formula & space group & system & functional & remark & result \\
\hline
NaCaCoH6 & F-43m & (110) surface, 9.8 Å film & DFT (PBEsol) & - & calculated bandgap 1.7 eV \\
FeNb3Ta2 & Cm, monoclinic & - & HSE12s & doubtful & enthalpy of mixing ΔH_mix from the C2/m end members Ta5Fe and Nb5Fe 13.13 meV atom⁻¹ \\
sodium manganese trichloride & R-3, rhombohedral & (0001)-oriented surface, thickness t = 12.3 Å & DFT (PBEsol) & - & magnetic moment per atom 1.0 μ_B/atom \\
V2Ti2C3 & C2/m, monoclinic & (001)-oriented surface, thickness t = 14.8 Å & HSE12s & - & calculated bandgap 0.0 eV \\
Sn2TeS6 & P-31m, trigonal & 2D form, 1 ML & HSE06+D3 & - & cleaving energy 0.2 J/m² \\
Sr2CaMg3 & P4/mmm & (110) surface, 8.6 Å film & HSE06 hybrid DFT & - & calculated bandgap 0.0 eV \\
RhThSb & F-43m, cubic & (110)-oriented surface, thickness t = 7.0 Å & TASK & - & ionisation energy 2.9 eV \\
AgAuScY & F-43m, cubic & neutral Sc vacancy (V_{Sc}), supercell size: 32 atoms, reference: pure elements & DFT (PBEsol) & - & formation energy 1.6 eV \\
ordered Mg0.25Zn0.75S & Cm, monoclinic & (010)-oriented surface, thickness t = 7.7 Å & DFT (PBEsol) & - & electron affinity χ 3.5 eV \\
ZnCd2PbSe4 & Cm, monoclinic & - & r2SCAN meta-GGA & - & harmonic mean of the directional hole effective masses 0.476 m_e \\
AlIn3N3As & Pm, monoclinic & P-on-As substitution (P_{As}), 1 of 4 replaced & DFT-LDA & doubtful: it includes the strain energy of another functional's geometry & ΔE_sub -0.4 eV \\
chalcopyrite cadmium silicon arsenide & - & Au-on-Cd substitution (Au_{Cd}), 1 of 10 replaced & DFT (PBEsol) & doubtful & net magnetic moment of the simulation cell (spin only) 0.294 μB; maximum local spin moment 0.039 μB \\
BaSiTe3 & P-1 & (001) surface, 7.9 Å film & HSE12 & - & electron affinity χ 3.5 eV \\
Al9Cu2Pt4 & P3m1, trigonal & neutral Al vacancy (V_{Al}) (site 8 of 9), supercell size: 45 atoms, reference: pure elements & r2SCAN+D3(BJ)-ATM+SOC & doubtful: it includes the strain energy of another functional's geometry & formation energy 2.2 eV \\
ordered Cd0.5Zn0.5S0.75Se0.25 & R3m, rhombohedral & - & r2SCAN meta-GGA & - & unit-cell parameter a 4.021 Å; c 39.78 Å \\
Zr2FeAl3 & R-3m & Sc substituting for Zr, 1 in 8 & r2SCAN meta-GGA & - & average DOS within approximately ±0.4 eV of the Fermi level 0.682 states/eV per atom; degree of spin polarisation around EF 0.50 %; maximum local spin moment 2.637 μB \\
Cr2GaC MAX phase & P63/mmc & - & HISS & - & average DOS within approximately ±0.4 eV of the Fermi level 0.263 states/eV per atom \\
Ag3Pd4 & - & thin film exposing the (101) face, roughly 8 Å in thickness, a {771} face of the cubic parent, outermost silver substituted with zinc & HSE06 hybrid DFT & - & average DOS within approximately ±0.2 eV of the Fermi level 0.409 states/eV per atom \\
Ni2As & Fm-3m, cubic & (111)-oriented surface, thickness t = 15.6 Å & SOGGA & - & WF 4.7 eV \\
PtCs2H4 & P4_2/mnm, tetragonal & Cu-on-Pt substitution (Cu_{Pt}), 1 of 4 replaced & r2SCAN meta-GGA & - & calculated widest band gap in the vicinity of the Fermi level 2.230 eV; calculated HOMO-LUMO energy gap ΔEHL 0.698 eV \\
C54-titanium disilicide & - & vanadium-on-Ti substitution, 1 of 12 replaced & PET-OMat-S (machine-learned potential) & - & ΔE_sub 0.2 eV \\
ZnNiCoZr & F-43m, cubic & - & DFT (PBEsol) & - & unit-cell parameter a 5.985 Å \\
Ag2CaS2 & P-3m1, trigonal & (11-20)-oriented surface, thickness t = 8.3 Å & TM & - & ionisation energy 4.7 eV \\
Zn3Zr2 & P4/mbm, tetragonal & (100)-oriented surface, thickness t = 9.7 Å & MACE-MPA-0 (machine-learned potential) & - & surface energy per unit area 1.6 J/m² \\